Calculated properties

formula & space group & case & method & remark & result \\
\hline
InP & - & Mg(In)–Sn(In) complex, charge state 0 & DFT-r2SCAN & - & Bader partial charge q on one phosphorus atom lying 1.4 Å from the defect center -1.02 e; P Bader charge averaged over 2 atoms of the type with the lower signed value among 2 types 3.3 Å from the defect center -1.05 e; average Bader charge of 2 P atoms 3.3 Å from the defect center (higher-valued of 2 types at that distance) -0.83 e; average Bader charge of 4 In atoms 3.6 Å from the defect center 0.82 e; P QTAIM charge (single atom, 4.4 Å from the defect centre, lower-valued of 2 site types there) -1.05 e; P QTAIM charge (single atom, 4.4 Å from the defect centre, higher-valued of 2 site types there) -0.82 e \\
4H-SiC & P63mc & Ga on Si's site next to P on Si's site, 4H polytype, charge 0, on the Si site with 4 C at 1.89 to 1.90 Å and the Si site with 4 C at 1.88 to 1.89 Å, atom: P with 4 C at 1.78 to 1.83 Å, part of the defect & DFT-r2SCAN & - & ground-state Bader charge of P 2.42 e \\
GaP & - & V(P)–H(i) complex, charge 0, atom: P with 4 Ga at 2.37 to 2.41 Å, 3.7 Å from the defect & DFT-r2SCAN & the vacancy's electrons may be shared out unevenly & ground-state Bader charge of P -0.80 e; change in P Bader charge relative to the perfect crystal 0.00 e \\
NbAl3 & I4/mmm & V_Nb–P complex, nearest neighbors of P: 8 Al & DFT-r2SCAN & - & net Bader charge of phosphorus -2.76 e; P Bader volume 26.1 Å^3 \\
IrSi & Pnma & P(i) defect, another low-energy configuration, substitutional P on the Si sublattice with the ejected Si left off-lattice, P with 6 Ir and 2 Si neighbors and 0.14 Å from the closest Si site of the perfect crystal & DFT-r2SCAN & - & net Bader charge of phosphorus 0.10 e; P Bader volume 12.6 Å^3 \\
HfSiO4 & I41/amd & P on Si's site next to P on Si's site, charge 0, atom: P with 4 O at 1.54 to 1.55 Å, part of the defect & DFT-r2SCAN & - & ground-state Bader charge of P 3.75 e \\
zircon-type ZrSiO4 & - & F(O)–P(Si) complex, charge 0, atom: P with 3 O at 1.57 to 1.59 Å and 1 Si at 2.34 Å, part of the defect & DFT-r2SCAN & - & ground-state Bader charge of P 2.30 e \\
Mo(110), with half a layer of O in threefold hollows (2×1) & - & P atom (in C4H10O3P; bonded to 3 O and C) of reacted BuPO3H2 (split into C4H10O3P (on Mo) and H (on O)), coverage 0.55 per nm² & r2SCAN on r2SCAN+rVV10 geometries & other products may be lower & Bader charge on P in the ground state 3.44 e; Q_Bader of P (final state, incl. core-hole charge) 2.73 e; increase in the adsorbate's Bader electron population with the core hole (an overestimate of the charge transfer) 0.37 \\
additional phosphorus atom in the amorphous W36Si14N50 matrix & - & largest interstitial voids as initial sites, relaxed, arithmetic mean over sites & DFT-r2SCAN & a learned potential made the glass & QTAIM charge of P at the saddle point of the hop with the smallest migration barrier -0.24 e; atomic volume of P from Bader analysis, saddle point of the easiest hop 17.3 Å^3; local moment on the P atom at the top of the lowest migration barrier 0 μ_B; first-neighbor distance of P at the saddle of the hop with the lowest activation energy 2.06 angstrom \\
Ni3Si & Pm-3m & P(i) defect, most favorable position, P surrounded by 6 Ni and 2 Si atoms & DFT-r2SCAN & - & net Bader charge of phosphorus -0.63 e; P Bader volume 12.0 Å^3 \\